Calculated properties

formula	space group	method	remark	highest Γ-point phonon frequency [cm-1]
In3Al3As2Sb4	P3m1, no. 156	r2SCAN meta-GGA	without LO-TO splitting	351